At the r2SCAN+D3(BJ) level, Sc$_2$In$_2$Se$_5$S in Cm shows a lowest optical phonon at the zone centre (negative if imaginary) of 30.63 cm⁻¹.